{"formula": "Sr2OPo", "sg": "P4/nmm", "xc": "PET-MAD-S 1.6 (machine-learned potential)", "cell volume per atom [A^3/atom]": 27.8}